Calculated properties

a regular O atom near the interface of amorphous SiO2 on amorphous InGaZnO4, 2.2 Å into the amorphous InGaZnO4 from interface 1, total charge +1, reaction: O-H → H on another O, sought towards the channel's middle by r2SCAN + harmonic transition-state theory (remark: one path at one site in one model; only H's modes are counted; no tunnelling; not checked against measurements) => kf,H/kf,D at 125 °C 3.8, kf,H/kf,D at 400 °C 2.4
silicon dangling bond back-bonded to three oxygen atoms near the interface of SiO2 with Si0.75Ge0.25(001) coherently strained to Si, 3.6 Å into the amorphous SiO2 from interface 2, total charge 0, reaction: Si-H + H2O → Si-OH + H2 by r2SCAN + harmonic transition-state theory (remark: one path at one site in one model; only H's modes are counted; no tunnelling; not checked against measurements) => kf,H/kf,D at 125 °C 4.2, kf,H/kf,D at 400 °C 2.5
SiO2/Si(001), Si dangling bond (backed by three Si, a model of the Pb1 centre) near the interface, 0.6 Å into the Si from interface 2, total charge 0, reaction: Si• + H2 → Si-H + H by r2SCAN + harmonic transition-state theory (remark: one path at one site in one model; only H's modes are counted; no tunnelling; the same calculation in HSE06 missed its lab check) => kf,H/kf,D at 125 °C 4.6, kf,H/kf,D at 400 °C 2.8
Si dangling bond backed by two C and one N near the nitrided SiO2/4H-SiC(11-20) interface, 0.6 Å into the 4H-SiC from interface 2, total charge 0, reaction: Si-H → H in one of that atom's back bonds by r2SCAN + harmonic transition-state theory (remark: one path at one site in one model; only H's modes are counted; no tunnelling; the same calculation in HSE06 missed its lab check) => kf,H/kf,D at 125 °C 1.9, kf,H/kf,D at 400 °C 1.6, H/D KIE for the reverse step at 125 °C 2.2, H/D KIE for the reverse step at 400 °C 1.7
an O vacancy near the interface of amorphous Al2O3 on amorphous InGaZnO4, 1.5 Å into the amorphous InGaZnO4 from interface 1, total charge +1, reaction: H in the O vacancy → the vacancy + H on a nearby anion by r2SCAN + harmonic transition-state theory (remark: one path at one site in one model; only H's modes are counted; no tunnelling; not checked against measurements) => kf,H/kf,D at 125 °C 1.7, kf,H/kf,D at 400 °C 1.5, H/D KIE for the reverse step at 125 °C 4.9, H/D KIE for the reverse step at 400 °C 2.7